MoF6* → MoF5* + F* on Mo(110) precovered with 10.7 F/nm², 1.12 nm² cell | harmonic transition-state theory on r2SCAN+rVV10//rev-vdW-DF2 (remark: the same calculation in rev-vdW-DF2 missed its lab check on clean surfaces' barriers; the layer rearranges into a higher form than its reference, and a lower one may exist; the layer has a lower arrangement that the search missed; DFT didn't follow the whole path; may be too fast, as any rise to the separated fragments isn't counted) | log10 of the forward rate constant in s⁻¹ (200 °C): 10.1 | log10 of the forward rate constant in s⁻¹ (300 °C): 10.4 | log10 of the forward rate constant in s⁻¹ (400 °C): 10.7